* HfMn2Pt3Sb3 (Imm2, orthorhombic): r2SCAN net magnetic moment μ 1.0 μ_B/atom
* Ni26Pt6Ge30BSb (Pm): r2SCAN theoretical density 9.35 g/cm^3, E_compound − E_competing phases 36 meV per atom, atomization energy per atom 4.65 eV per atom, density of states at the Fermi energy 0.28 per eV per atom
* HfTiSi3Se (Cmcm, orthorhombic): r2SCAN theoretical density 6.45 g/cm^3, E_compound − E_competing phases 5 meV per atom, atomization energy per atom 5.41 eV per atom, density of states at the Fermi energy 0.18 per eV per atom
* Hf2ZrNi2 (C2/m): r2SCAN theoretical density 10.65 g/cm^3, E_compound − E_competing phases 42 meV per atom, atomization energy per atom 5.90 eV per atom, density of states at the Fermi energy 0.81 per eV per atom
* ThHfO4 (C2/c, monoclinic): r²SCAN+rVV10 net magnetic moment μ 0.0 μ_B/atom
* FeRh (P4/nmm, tetragonal), (001) slab: r2SCAN surface formation energy 1.9 J/m²
* Ta3W2Au4 (I4/mmm): r2SCAN compression modulus 211 GPa
* 6R-TaS2, scheme: MBD-FI, parts: layers: HSE06+MBD-FI (on r²SCAN+rVV10's structures) HSE06 exfoliation energy per unit area with many-body dispersion (MBD-FI) 21.2 meV/Å^2
* W2O3(BO3)2 (R-3c): DD-r²SCANH with spin-orbit coupling calculated VBM–CBM gap 3.9 eV
* Gd6Al9SiO23N (C2, monoclinic): HSE06 calculated smallest direct band-gap energy E_g,dir 4.25 eV, calculated E_gap with SO coupling 4.17 eV
* YScO2(O2) (P21/m, monoclinic): r2SCAN theoretical density 4.66 g/cm^3, E_compound − E_competing phases 74 meV per atom, atomization energy per atom 6.39 eV per atom
* Hf3SeS (P4/nmm): r²SCAN+D4 calculated VBM–CBM gap 0.0 eV
* LaGeSe (P4/nmm), (001) surface: r2SCAN workfunction 5.2 eV
* Mg2SnTe3 (P63/mmc, hexagonal), (10-10) slab: r²SCAN+rVV10 surface formation energy 0.5 J/m²
* AlN (Fm-3m), interstitial H: r2SCAN H binding energy (one added atom) -5.11 eV, change in cell volume induced by one extra hydrogen atom 4.1 Å3, change in total magnetization of the cell upon insertion of one H atom 1 Bohr magnetons
* Mn4Fe3CuAs4 (P-42m, tetragonal): r2SCAN net magnetic moment μ 0.7 μ_B/atom
* MoAs2S (P-1, triclinic): r2SCAN volume 20 Å³/atom
* MgHg3S4 (P-43m, cubic): DD-RSH-CAM with spin-orbit coupling calculated VBM–CBM gap 1.7 eV
* KWO3 (Pm-3m), (210) surface: r2SCAN workfunction 2.8 eV
* LiTlMg2Zn4S8 (Pmn21, orthorhombic): HSE06 calculated VBM–CBM gap 2.6 eV
* NaDyO2 (I41/amd, tetragonal): r²SCAN+rVV10 (remark: 4f moments left out) net magnetic moment μ 0.0 μ_B/atom
* TiTaMo4 (P4/mmm): r2SCAN compression modulus 226 GPa
* KBiTe2 (R-3m, rhombohedral): HSE06 with spin-orbit coupling ΔE_g (smallest vertical gap minus band gap, HSE06 with SOC) 0.09 eV, HSE06 energy gap without minus with spin-orbit interaction 0.80 eV
* YBiSc2S6 (R3, rhombohedral): HSE06 volume 23 Å³/atom
* Ti6Co8Be15 (Fm-3m, cubic), (111) slab: r2SCAN surface formation energy 2.4 J/m²
* Nb13VAlB30 (P-6m2, hexagonal): r2SCAN compression modulus 282 GPa
* La3Sc2AsS6 (Cmc21, orthorhombic): r²SCAN+rVV10 compression modulus 71 GPa
* WTe2 (Pnma, orthorhombic): r²SCAN+rVV10 theoretical density 9.22 g/cm^3, E_compound − E_competing phases -72 meV per atom, atomization energy per atom 4.58 eV per atom, density of states at the Fermi energy 0.13 per eV per atom; vs experiment: WTe2 (Pmn21): density = 9.4 g/cm³
* GdNi3 (P3m1, trigonal), V_Gd^{×}, Gd-rich: r2SCAN ΔE_f 1.2 eV
* KLaHf2Te2O12 (P-3, trigonal): r2SCAN theoretical density 5.93 g/cm^3, E_compound − E_competing phases 46 meV per atom, atomization energy per atom 5.59 eV per atom
* ZrV2O7 (Pa-3, cubic): G₀W₀@r²SCAN (with r²SCAN's spin-orbit coupling added) calculated minimum direct band gap (G0W0+SOC) 4.68 eV, smallest vertical gap minus band gap by single-shot GW including spin-orbit effects 0.03 eV
* ScCo2B2 (I4/mmm, tetragonal): r2SCAN volume 10 Å³/atom